{"formula": "LaIr2Al9", "sg": "I4_1/amd", "xc": "DFT-r2SCAN", "volume [Å³/atom]": 16.7}